DFT results

1. Bi3SbAs2Se3Te6, ultrathin sheet: LDA (remark: doubtful: it includes the strain energy of another functional's geometry) energy of mixing from BiSbSeTe2 and BiAsSeTe2 as such sheets 9.050 meV/atom
2. Bi3Sb2AsSe3Te6, ultrathin sheet: PBEsol energy of mixing from BiSbSeTe2 and BiAsSeTe2 as such sheets 8.502 meV/atom